## face-centered cubic metallic rhodium, +1.2% [111] uniaxial strain
r²SCAN results
cell parameter a: 3.809 Å
theoretical density: 12.37 g/cm^3
⟨dNN⟩: 2.680 Å
minimum distance from Rh to its nearest neighbors: 2.680 Å
distance from Rh to its farthest first-shell neighbor: 2.706 Å
mean transverse normal strain: -0.235 %
lab value: unstrained Rh (ccp, Fm-3m): density 12.41 g/cm³ (293 K); unstrained Rh (fcc, Fm-3m): a = 3.8 Å (298 K)